| crystal | method | net QTAIM charge on the adsorbate [e] | change in work function due to adsorption of one adsorbate per 0.93 nm² [eV] | top harmonic vibrational frequency of the adsorbed species [cm⁻¹] |
|---|---|---|---|---|
| CCHCHCH(C)O adsorbed on the Ru (10-11) facet | rev-vdW-DF2 | -1.55 | -0.60 | 3093 |